r²SCAN run on tetragonal RbPtTl in P4/nmm, no. 129 finished: calculated electronic band gap = 0.00 eV
HSE run on LiBeSb in P63mc finished: calculated electronic band gap = 1.28 eV
HSE run on Tl3VO4 in I-43m finished: calculated electronic band gap = 3.13 eV
r²SCAN+rVV10 run on triclinic ordered ReSe0.75S1.25 in P1, no. 1 finished: calculated electronic band gap = 1.14 eV
r²SCAN+rVV10 run on cubic Cs2NaCoF6 in Fm-3m, no. 225, nonmagnetic calculation finished: calculated electronic band gap = 2.43 eV
HSE run on marcasite-type FeP2 in Pnnm, no. 58 finished: calculated electronic band gap = 1.57 eV [experimental value: band gap = 0.4 eV (C18)]
an optimally tuned hybrid with spin-orbit coupling run on SrZnVN3 in Cc finished: calculated electronic band gap = 2.84 eV
HSE run on rhombohedral Sr2NBr in R-3m, no. 166 finished: calculated electronic band gap = 2.89 eV